{"compound": "one extra H2O molecule (intact or dissociated into two OH groups) in low-density a-InGaZnO4 (5.53 g/cm³)", "system": "Fermi level at the conduction band minimum, against water vapour", "method": "HISS", "remark": "a learned potential made the glass; not checked against measurements, and a related check on crystals missed; without dispersion", "standard deviation over sites beside voids of the formation energy, charge 0, as two hydroxyls [eV]": 0.46}
{"compound": "interstitial O2 in amorphous Ga-Zn-O (Ga:Zn = 2:1)", "system": "Fermi level at the conduction band minimum, against O2 gas", "method": "DD-PBE0", "remark": "a learned potential made the glass; not checked against measurements, and a related check on crystals missed; without dispersion", "standard deviation of the energy of formation at charge 0 across sites neighbouring voids [eV]": 0.36, "standard deviation of the energy of formation at charge -1 across sites neighbouring voids [eV]": 0.32, "standard deviation of the energy of formation at charge -2 across sites neighbouring voids [eV]": 0.49}
{"compound": "interstitial O2 in an amorphous In–Ga–Zn oxide with atomic ratio In:Ga:Zn = 3:1:1", "system": "Fermi level at the conduction band minimum, against O2 gas", "method": "hybrid DFT (HSE06)", "remark": "a learned potential made the glass; not checked against measurements, and a related check on crystals missed; without dispersion", "standard deviation of the energy of formation at charge -2 across sites neighbouring voids [eV]": 0.36}
{"compound": "extra H₂O molecule, whole or dissociated into two OH groups, in amorphous In-Ga oxide (In:Ga = 2:1)", "system": "Fermi level at the conduction band minimum, against water vapour", "method": "DD-PBE0", "remark": "a learned potential made the glass; not checked against measurements, and a related check on crystals missed; without dispersion", "standard deviation over sites beside voids of the formation energy, charge 0, as two hydroxyls [eV]": 0.39, "standard deviation over near-void sites of the q = 0 formation energy, molecularly incorporated [eV]": 0.57}